Formula & Space group & Method & Remark & E$_{f}$ [eV/atom] \\
\hline
Ti4Ru & I4/m & DFT-HSE06 & - & -0.38 \\
Zn$_{2}$CdSe$_{3}$ & I2$_{1}$2$_{1}$2$_{1}$ & DFT (LDA) & doubtful: it includes the strain energy of another functional's geometry & -0.47 \\
Ba$_{2}$NaIn & Fm-3m & DFT-PBEsol & - & -0.23 \\
CaZnSi$_{2}$ & R-3m & r2SCAN-L & - & -0.06 \\
YAsO$_{3}$ & R3m & DFT-HSE06 & - & -2.55 \\
CsAuZnTeSe & C2/m & r2SCAN+D4 & - & -0.77 \\
SrPd$_{2}$In & P6$_{3}$/mmc & DFT-r2SCAN & - & -0.70 \\
K2SnBrI3 & Immm & DFT-r2SCAN & - & -1.35 \\